Computed values

crystal  symmetry  method  lowest optical phonon frequency at Γ (imaginary shown as negative) [cm^-1]
monoclinic Bi3SbSe2Te4  Cm  PET-MAD-S 1.6 (machine-learned potential)  34.48
Mg4ZnO5  Immm  SevenNet-l3i5 (machine-learned potential)  130.5
trigonal Ga3Sc2AlN6  P31m  DFT (PBEsol)  155.5
monoclinic BaSrF2I2  P21/m  SevenNet-0 (machine-learned potential)  20.06
rhombohedral Cd2Zn3S3Te2  R3m  SevenNet-l3i5 (machine-learned potential)  25.36
monoclinic CoCu  C2/m  MEAM (force field)  108.3
orthorhombic FeMoAs2  Pmn21  PET-OMat-S (machine-learned potential)  83.37
tetragonal TiHfCN  P4/mmm  PET-MAD-S 1.6 (machine-learned potential)  197.4
rhombohedral ZnTlGaO4  R3m  DFT (PBEsol)  72.29
orthorhombic IrPtGeSi  Pmc21  MACE-MPA-0 (machine-learned potential)  45.62
monoclinic Ni2GeSi  P21/m  SevenNet-0 (machine-learned potential)  90.41
tetragonal HfTi2N3  I4/mmm  PET-MAD-S 1.6 (machine-learned potential)  132.3
Nb2WMo2  I4/mmm  DFT (PBE)  100.0
rhombohedral Cd2Zn3S3Se2  R3m  Stillinger-Weber (force field)  49.42
orthorhombic BaAg2TiSe4  I222  PET-MAD-S 1.6 (machine-learned potential)  31.29
In2PSb  R3m  SevenNet-l3i5 (machine-learned potential)  45.45
orthorhombic FeNiF4  Cmmm  PET-OMat-S (machine-learned potential)  75.17
orthorhombic In2GaSb2Bi  Imm2  DFT (PBEsol)  28.99
Ta3Ge5Si  C2  PET-OMat-S (machine-learned potential)  85.63
Zr4PtZn  C2/m  MACE-MPA-0 (machine-learned potential)  33.88
tetragonal FeCoB2  I-4m2  MACE-MPA-0 (machine-learned potential)  174.3
monoclinic WMoS2Se2  Pm  MACE-MPA-0+D3(BJ) (machine-learned potential)  93.01
ZrTaB2  R-3m  PET-MAD-S 1.6 (machine-learned potential)  167.6
monoclinic InGaAlP3  Cm  PET-OMat-S (machine-learned potential)  78.00